DFT (PBE) run on Lu2TaNbO8 in P2, No. 3 finished: mean bond length at the Ta site for 6-fold coordination = 2.022 Å, mean bond length at the Nb site for 6-fold coordination = 2.023 Å